{"compound": "NbI5 adsorbed on Si-terminated NbSi2(10-12) precovered with 5.2 I per nm²", "system": "1.53 nm² cell", "method": "RPBE//rev-vdW-DF2", "remark": "the same calculation in rev-vdW-DF2 missed its lab check on clean surfaces; it may split as it lands", "chemisorption or physisorption energy (negative if bound) [eV]": 0.14}
{"compound": "MoOCl adsorbed on Si-terminated Mo3Si(110) precovered with 8.9 O per nm²", "system": "1.35 nm² cell", "method": "rev-vdW-DF2", "remark": "this method missed its lab check on clean surfaces; the surface itself rearranges; the layer rearranges into a higher form than its reference, and a lower one may exist; the layer has a lower arrangement that the search missed", "chemisorption or physisorption energy (negative if bound) [eV]": -4.96, "change in adsorption energy relative to the clean surface (positive = weaker binding) [eV]": 0.25}
{"compound": "HCOOH on the (321) surface of molybdenum precovered with 2.7 CH₂CHCH₂ species per nm²", "system": "lateral cell area: 1.11 nm²", "method": "rev-vdW-DF2", "remark": "this method missed its lab check on clean surfaces", "chemisorption or physisorption energy (negative if bound) [eV]": -1.63, "change in adsorption energy relative to the clean surface (positive = weaker binding) [eV]": 0.13}
{"compound": "AsH₃/InP(110) adsorption system with a bare substrate", "system": "not dissociated, surface concentration 0.68E14 cm-2", "method": "RPBE-D3//r²SCAN+rVV10", "remark": "the same calculation in r2SCAN+rVV10 missed its lab check", "E_slab+ads − E_slab − E_ads,free [eV]": -0.49}
{"compound": "atomic Cl adsorbed on Si-terminated CoSi2(111) precovered with 3.6 CO per nm²", "system": "1.12 nm² cell", "method": "RPBE//rev-vdW-DF2", "remark": "the same calculation in rev-vdW-DF2 missed its lab check on clean surfaces", "chemisorption or physisorption energy (negative if bound) [eV]": -2.83, "change in adsorption energy relative to the clean surface (positive = weaker binding) [eV]": -0.08}
{"compound": "N₂H₄(ad) on an Ir(111) slab preloaded with 1.9 C5H4Et groups per nm²", "system": "lateral cell area: 1.61 nm²", "method": "RPBE//rev-vdW-DF2", "remark": "the same calculation in rev-vdW-DF2 missed its lab check on clean surfaces", "chemisorption or physisorption energy (negative if bound) [eV]": -0.52}
{"compound": "NF₃ adsorbed on low-cristobalite SiO₂(101) with a surface F density of 4.9 nm⁻²", "system": "not dissociated, surface concentration 0.61E14 cm-2", "method": "HSE06-D3//r²SCAN+rVV10", "remark": "not checked against measurements", "E_slab+ads − E_slab − E_ads,free [eV]": -0.13}
{"compound": "C₆H₆/C54-TiSi₂(131) (Si/Ti-terminated, axis convention a < b < c)", "method": "r²SCAN+rVV10//rev-vdW-DF2", "remark": "the same calculation in rev-vdW-DF2 missed its lab check", "chemisorption or physisorption energy (negative if bound) [eV]": -1.47, "formation energy ΔEf with respect to gaseous CH₄ and H₂ [eV]": 5.80}
{"compound": "F/RhAl(110) (Al/Rh termination, C precoverage 7.9 nm⁻²)", "system": "lateral cell area: 1.01 nm²", "method": "r²SCAN+rVV10//rev-vdW-DF2", "remark": "the same calculation in rev-vdW-DF2 missed its lab check on clean surfaces; the surface itself rearranges; the layer rearranges into a higher form than its reference, and a lower one may exist; an adsorbed state may be short-lived; the layer has a lower arrangement that the search missed; may include a further rebuilding of the surface; the layer is metastable", "chemisorption or physisorption energy (negative if bound) [eV]": -5.92, "change in adsorption energy relative to the clean surface (positive = weaker binding) [eV]": -1.37}
{"compound": "ZnEt2 adsorbed on bare InAs(110)", "system": "coverage 0.64 per nm², intact", "method": "RPBE-D3//r²SCAN+rVV10", "remark": "the same calculation in r2SCAN+rVV10 missed its lab check", "E_slab+ads − E_slab − E_ads,free [eV]": -0.77}
{"compound": "TaCl₅ adsorbed on the hydroxylated (0001) surface of wurtzite ZnO with 5.6 bridging OH per nm²", "system": "not dissociated, surface concentration 0.92E14 cm-2", "method": "ωB97M-V//r²SCAN+rVV10", "remark": "not checked against measurements; the slab has an unscreened polarization field; at best metastable, as a reacted form is lower in r2SCAN+rVV10; a bond of the surface opens", "E_slab+ads − E_slab − E_ads,free [eV]": -4.27}
{"compound": "(CH₃)₃CNH₂ on Al-precovered (17.2 nm⁻²), Al-terminated Al₃Ta(110)", "system": "lateral cell area: 1.4 nm²", "method": "optB88-vdW//rev-vdW-DF2", "remark": "the same calculation in rev-vdW-DF2 missed its lab check on clean surfaces", "chemisorption or physisorption energy (negative if bound) [eV]": -1.07, "change in adsorption energy relative to the clean surface (positive = weaker binding) [eV]": 0.16}